Calculated properties

In the lab, SiO2 (α-quartz, P3121) shows a band gap of 8.9 eV. We ran r²SCAN on silicon(IV) oxide (SiO2) (space group I41/amd) and found that its calculated energy gap is 6.67 eV.

When AgLi7O4 (space group P-43m) is calculated with PBE+D2, the average electron effective mass is 0.57 m0.